{"formula": "In2GaBP3Sb", "sg": "Amm2, orthorhombic", "xc": "AM05", "enthalpy of mixing ΔH_mix from the Amm2 end members In3BP3Sb and Ga3BP3Sb [meV per atom]": 28.41}